compound & system & theory & remark & result \\
\hline
CCHCHCHCHCC* dissociation to CCCHCHCHCC* + H* at the (110) surface of molybdenum & - & RPBE//rev-vdW-DF2 & - & barrier height from the adsorbed reactant to the transition state 1.00 eV \\
amorphous In2O3 & O atom (bonded to 3 In; to 4 In without the defect; 3.60 Å from the defect) at interstitial H (charge -1; as H on metal; nearest metals In at 1.8 Å, In at 2.2 Å, In at 2.8 Å, In at 3.4 Å and In at 3.5 Å) & HSE06 on r2SCAN geometries & such values missed their lab check; a learned potential made the glass; usually not the lowest form at this charge; the sign means little, as η is near 1 & nuclear quadrupole coupling constant C_Q of ¹⁷O 3.87 MHz \\
m-HfO$_2$($\bar{1}$11)-supported In_5 cluster (bare support) & lowest form found, unreacted with the surface & r2SCAN+rVV10 & this method missed its lab check; a larger cell may hold a lower, longer shape; the flat form isn't level & energy gain per atom on clustering of isolated adatoms (positive if clustering is favourable) 0.54 eV; ΔE for detaching one adatom to infinite separation on the surface 0.89 eV; average energy per atom needed to remove all atoms of the cluster from the surface to vacuum as free atoms 2.08 eV; energy to split into supported clusters of 3 and 2 atoms 1.05 eV \\
gaseous AlBr2 & name: aluminium dibromide & ωB97X-D3(BJ) & - & harmonic normal-mode frequency no. 1 of 3 counted from the lowest 98 cm⁻¹; harmonic normal-mode frequency no. 2 of 3 counted from the lowest 360 cm⁻¹; harmonic normal-mode frequency no. 3 of 3 counted from the lowest 479 cm⁻¹ \\
gaseous SiCl(OH)3⁻ & doublet, in loosely held pieces, anion of: chlorotrihydroxysilane & ωB97X-D3(BJ) & the ion is at best metastable & net atomic charge of silicon in the Hirshfeld scheme 0.34 e; net atomic charge of chlorine in the Hirshfeld scheme -0.63 e; Hirshfeld spin density on Si 0.73; Hirshfeld spin density on Cl 0.00 \\
phenol adsorbed on bare Cu(111) & coverage 1.14 per nm², intact & r2SCAN+rVV10 & - & surface deformation energy 0.04 eV; distortion energy of the adsorbate, E$_{dist}$,ads 0.05 eV; interaction energy of the deformed adsorbate and surface -1.05 eV; nonlocal correlation contribution to the adsorption energy (dispersion) -0.58 eV \\
Zn-Zr co-doped wurtzite GaN with 8.33% Zn and 8.33% Zr on the cation sites & stress-free, one quasi-random Ga40Zn4Zr4N48 cell & LDA & not checked against measurements & kt² 3.9 % \\
gas-phase reaction Ga(Me-amd) → Ga + Me-amd & Me-amd: N,N'-dimethylacetamidinato & a collision-limit estimate on PBE0-D3(BJ) & not checked against measurements & common logarithm of an upper bound on the high-pressure-limit rate constant in s⁻¹ at 200 °C -21.7; common logarithm of an upper bound on the high-pressure-limit rate constant in s⁻¹ at 300 °C -15.1; common logarithm of an upper bound on the high-pressure-limit rate constant in s⁻¹ at 400 °C -10.4 \\
ferroelectric Pca2_1 Hf$_{0.5}$Zr$_{0.5}$O$_2$(001) film sandwiched between W(110) electrodes under short-circuit conditions & 8 cation planes thick, ordered alloy, bcc W strained to fit the film, abrupt single-domain model, polarization counted from cubic fluorite, with Al in place of all the outermost cations and 1/2 O removed for each outermost cation at its top interface, at the top electrode & LDA on r2SCAN+rVV10 geometries & the same calculation in r2SCAN+rVV10 missed its lab check; includes any change in the interface's bonding & switching-induced shift of the electron injection barrier (P away from minus toward the electrode) 0.85 eV \\
β-Si3N4(0001) with 6.0 OH and 6.0 NH per nm² & reaction O-H* + Ru(EtCp)2 → O-Ru(EtCp)* + EtCpH (Ru(EtCp)2 = bis(ethylcyclopentadienyl)ruthenium) at a full inhibitor layer of (dimethylamino)trimethylsilane (bound by SiMe3(NMe2) + H* → SiC3H9* + C2H7N; 2.0 per nm²), 1.50 nm² cell & r2SCAN+rVV10 & an unconfirmed saddle; the slab has a lower form & r‡(H–C) for the reacting atoms 1.10 Å; r‡(Ru–O) for the reacting atoms 2.83 Å; r‡(O–H) for the reacting atoms 2.03 Å; d(Ru–C)_TS, shortest of 5 reacting pairs 2.16 Å; reacting Ru-C distance at the transition state, longest of 5 2.55 Å \\
COOH* dissociation to CO$_2$* + H* at the (111) surface of platinum & - & RPBE//rev-vdW-DF2 & - & barrier height from the adsorbed reactant to the transition state 0.63 eV \\
non-crystalline In-Ga oxide of metal composition In:Ga = 1:1 & O atom (bonded to 2 In and 1 Ga; 2.89 Å from the defect) at an O vacancy holding one H (charge +1; as H on metal; the missing O was bonded to 2 In and 1 Ga; nearest metals Ga at 1.7 Å, In at 2.1 Å, In at 2.8 Å, Ga at 3.1 Å and Ga at 3.2 Å) & r²SCAN & not checked against measurements; a learned potential made the glass; without the cell's charged background, about 0.2 eV higher per unit of positive charge; with the core hole its sign may differ & initial-state oxygen 1s core-electron binding energy minus its mean value in the film without defects -0.08 eV; initial-state ΔBE(O 1s) vs. the same atom without the defect 0.16 eV \\